Simulation summary

[PBEsol] Pb5Se3Te2 (C2/m): lattice constant a = 7.638 Å, lattice constant b = 4.410 Å, lattice constant c = 18.17 Å